DFT results

With a mean-field microkinetic model on r2SCAN+rVV10//rev-vdW-DF2 (worse than guessing on published processes), we obtain for thermal ALD of Mo on Mo(110) from MoO2F2, then chd (doses: 10 Pa for 2 s then 100 Pa for 10 s, with 5 s purges, chd: 1,3-cyclohexadiene) (remark: this model missed its lab check; saturation is unsure, as dense layers rebuild the surface; no growth of Mo; that may be false, as this functional puts deposition too far uphill; not yet steady) a net Mo GPC at 200 °C of 0.00 atoms/nm².